GGA-PBEsol gives a neutral Ga-on-Mn antisite in CuMn4GaSe8 (I-4m2) (28-atom cell, from the pure elements) a formation energy of -0.19 eV.

WC gives a neutral Lu vacancy in LuB2C (Pbam) (32-atom cell, from the pure elements) (remark: doubtful: it includes the strain energy of another functional's geometry) a formation energy of 4.33 eV.

mBEEF predicts that a neutral silver vacancy in silver gallium ditelluride (P-4m2) (32 atoms per supercell, pure elements as reference) (remark: doubtful: it includes the strain energy of another functional's geometry) has a formation energy of 0.58 eV.

MACE-MPA-0 (machine-learned potential) gives a neutral iron antisite on the tin site in FePd9Sn2 (P4/mmm) (24 atoms per supercell, pure elements as reference) a formation energy of 1.89 eV.

HSE gives a neutral palladium vacancy (site 4 of 4) in YNb2Pd9 (I4/mmm) (24 atoms per supercell, pure elements as reference) (remark: doubtful: it includes the strain energy of another functional's geometry) a formation energy of 2.28 eV.

GGA-PBEsol gives a neutral yttrium vacancy (next to 12 Ir, 1 Y and 3 Zr) in Y3ZrIr8 (Cm) (36 atoms per supercell, pure elements as reference) a formation energy of 3.73 eV.

BEEF-vdW predicts that a neutral vanadium antisite on the niobium site in TiNbV4 (F-43m) (24 atoms per supercell, pure elements as reference) (remark: doubtful: it includes the strain energy of another functional's geometry) has a formation energy of 0.48 eV.

DFT-LDA predicts that a neutral vanadium antisite on the molybdenum site (site 1 of 3) in VMo3Ge5Si3 (Pm) (24 atoms per supercell, pure elements as reference) (remark: doubtful: it includes the strain energy of another functional's geometry) has a formation energy of 0.29 eV.

HSE predicts that a neutral mercury vacancy (site 2 of 3) in CdHgTe2 (Pm) (24 atoms per supercell, pure elements as reference) (remark: doubtful: it includes the strain energy of another functional's geometry) has a formation energy of 2.55 eV.

GGA-PBEsol gives a neutral nickel vacancy (site 5 of 7) in CoNi7Ge4 (Pm) (24 atoms per supercell, pure elements as reference) a formation energy of 0.78 eV.

DFT-LDA gives a neutral tellurium vacancy (site 5 of 7) in Ge2Sb4STe7 (Cm) (42 atoms per supercell, pure elements as reference) (remark: doubtful: it includes the strain energy of another functional's geometry) a formation energy of 2.00 eV.

OFR2 predicts that a neutral magnesium vacancy (site 1 of 3) in Mg9LaY2 (C2/m) (36 atoms per supercell, pure elements as reference) (remark: doubtful: it includes the strain energy of another functional's geometry) has a formation energy of 1.58 eV.